Pb incorporated on the In sublattice in intermetallic CaYAgIn in F-43m (substituted fraction x = 1/8) was studied in HSE06, where its density of states within about 0.4 eV of the Fermi level equals 0.388 states/eV per atom.

Neutral interstitial Ag in intermetallic Ag9ZnIn2 in P4/mmm (24-site supercell) was studied in BLYP, where its density of states within about 0.4 eV of the Fermi level equals 0.278 states/eV per atom.

Within r2SCAN, a neutral vacancy on the Fe sublattice (12-fold site) in ZrFe6P4 (zirconium iron phosphide) in P-6m2 (33-site supercell) is found to have a density of states within about 0.4 eV of the Fermi level of 0.651 states/eV per atom.

Within rev-vdW-DF2, intermetallic Pd12Au3Bi in P4/mmm is found to have a density of states within about 0.4 eV of the Fermi level of 1.132 states/eV per atom.

Ag incorporated on the Ru sublattice in Ba3ZrRu2O9 (barium zirconium ruthenium oxide) in P6_3/mmc (substituted fraction x = 1/4) was studied in MS0, where its density of states within about 0.4 eV of the Fermi level equals 0.448 states/eV per atom.

A neutral Mg vacancy (site 3 of 3) in Mg5Ag4Zn in P4/mmm (40-atom cell) was studied in BEEF-vdW, where its density of states within about 0.4 eV of the Fermi level equals 0.289 states/eV per atom.

A neutral Cu vacancy in YCu4Ga8 in C2/m (26-atom cell) was studied in HSE12s, where its density of states within about 0.4 eV of the Fermi level equals 0.251 states/eV per atom.

Within N12, Fe incorporated on the vanadium sublattice (next to 6 Se) in Mo2V2S3Se5 in P3m1 (substituted fraction x = 1/6) is found to have a density of states within about 0.4 eV of the Fermi level of 0.340 states/eV per atom, a spin polarisation near the Fermi level of -8.12 %, a net spin moment of the cell of 1.801 μB and a largest spin moment on one atom of 0.557 μB.

Within HSE06, Ga incorporated on the Ge sublattice (site 1 of 3) in HfCo6Ge4Si2 in P312 (substituted fraction x = 1/12) (remark: doubtful: the cells may differ in a second way, such as a distortion that only some of them made, so their differences needn't come from the stated change) is found to have a density of states within about 0.4 eV of the Fermi level of 0.306 states/eV per atom.

Within PBEsol, a neutral Si vacancy in Ba3Ga4Si2 in C2/m (27-atom cell) is found to have a density of states within about 0.4 eV of the Fermi level of 0.584 states/eV per atom.

Bi incorporated on the Sb sublattice in Pt5SnSb (platinum tin antimonide) in P4/mmm (substituted fraction x = 1/4) was studied in PBEsol, where its density of states within about 0.4 eV of the Fermi level equals 0.409 states/eV per atom.

Within HISS, Br substituting for S in Sc4NS in C2/m (1 in 6) is found to have a density of states within about 0.4 eV of the Fermi level of 0.438 states/eV per atom.

Ba4Ru4AsP3 in I4mm was studied in r2SCAN, where its density of states within about 0.4 eV of the Fermi level equals 0.574 states/eV per atom, its shear modulus (Hill average) equals 19.65 GPa, its Young's modulus (Hill average) equals 50.12 GPa, its energy of mixing from BaRuP and BaRuAs in the P4/nmm structure equals 1.571 meV/atom and its Poisson's ratio (Hill average) equals 0.275.

Within r2SCAN, Pd incorporated on the Cu sublattice (site 4 of 6) in intermetallic Cu15In4 in P4/mmm (6.67% Pd substitution) is found to have a density of states within about 0.4 eV of the Fermi level of 0.287 states/eV per atom.

Within HSE06, Sc incorporated on the Y sublattice (next to 2 Ir and 4 Te) in Y4IrTe3 (yttrium iridium telluride) in Cmmm (substituted fraction x = 1/16) is found to have a density of states within about 0.4 eV of the Fermi level of 0.498 states/eV per atom.

Ag incorporated on the Au sublattice (4-fold site) in BaAu2GaSi (barium gold gallium silicide) in Cmme (substituted fraction x = 1/12) was studied in BEEF-vdW, where its density of states within about 0.4 eV of the Fermi level equals 0.505 states/eV per atom.

Within HSE06, Nb4WC2N3 in P-6m2 is found to have a density of states within about 0.4 eV of the Fermi level of 0.256 states/eV per atom.

Within PBEsol, CoNi6Ge (cobalt nickel germanide) in Cm (closely spaced dopants) is found to have a density of states within about 0.4 eV of the Fermi level of 1.238 states/eV per atom, a spin polarisation near the Fermi level of -44.86 %, a net spin moment of the cell of 7.549 μB, a largest spin moment on one atom of 1.800 μB and an interaction energy of the pair (negative for attraction) of 0.095 eV.

Within PBEsol, a neutral Au antisite on the Mg site (next to 2 Au, 4 Mg and 6 Pt) in intermetallic Mg6Pt5Au in P2/m (24-site supercell) is found to have a density of states within about 0.4 eV of the Fermi level of 0.234 states/eV per atom.

Ba incorporated on the La sublattice (13-fold site) in intermetallic Mg3La4Y in P4/mmm (substituted fraction x = 1/16) was studied in r2SCAN, where its density of states within about 0.4 eV of the Fermi level equals 1.152 states/eV per atom.

Within LDA, Mo incorporated on the Nb sublattice in intermetallic Sc2NbZn in P4/mmm (substituted fraction x = 1/8) (remark: doubtful: the average over energy may be far from the value at the Fermi level itself, and can even change the other way) is found to have a density of states within about 0.4 eV of the Fermi level of 0.990 states/eV per atom.

Nb incorporated on the Hf sublattice (13-fold site) in intermetallic Hf6CoZn2 in P-62m (16.7% Nb substitution) was studied in SCAN, where its density of states within about 0.4 eV of the Fermi level equals 1.051 states/eV per atom.

A neutral Au antisite on the Sn site in intermetallic AgAu3Sn in C2/c (30-site supercell) was studied in PBEsol, where its density of states within about 0.4 eV of the Fermi level equals 0.302 states/eV per atom.

Zr2TaSe5Te in P1 was studied in TM, where its density of states within about 0.4 eV of the Fermi level equals 0.369 states/eV per atom.

Within r2SCAN+SOC, Ge incorporated on the Al sublattice in intermetallic Ir3RhAl4 in I4/mmm (substituted fraction x = 1/16) is found to have a density of states within about 0.4 eV of the Fermi level of 0.381 states/eV per atom.

Within HSE12, intermetallic Ni2AuGa in P4/mmm is found to have a density of states within about 0.4 eV of the Fermi level of 0.220 states/eV per atom.

Within r2SCAN, Hg substituting for In in LaNi2In in Pmma (1 in 8) is found to have a density of states within about 0.4 eV of the Fermi level of 0.655 states/eV per atom.

Fe incorporated on the vanadium sublattice in vanadium(IV) oxide(R) (substituted fraction x = 1/8) was studied in r2SCAN, where its density of states within about 0.4 eV of the Fermi level equals 0.409 states/eV per atom, its net spin moment of the cell equals 11 μB and its largest spin moment on one atom equals 3.931 μB.

Within r2SCAN, Cd incorporated on the In sublattice in CoNi2InSb (cobalt nickel indium antimonide) in P-6m2 (substituted fraction x = 1/6) is found to have a density of states within about 0.4 eV of the Fermi level of 0.783 states/eV per atom.

O incorporated on the P sublattice (next to 3 Hf and 3 Ti) in Hf3TiBi2P2 (hafnium titanium bismuth phosphide) in P3m1 (25% O substitution) was studied in LDA, where its density of states within about 0.4 eV of the Fermi level equals 0.458 states/eV per atom.

Within HSE06, neutral H at an interstitial site in intermetallic BaAg10Zn2 in P-1 (26-site supercell) is found to have a density of states within about 0.4 eV of the Fermi level of 0.262 states/eV per atom.

A neutral vacancy on the Pd sublattice in Li2PdSb (lithium palladium antimonide) in F-43m (32-site supercell) was studied in HSE06, where its density of states within about 0.4 eV of the Fermi level equals 0.281 states/eV per atom.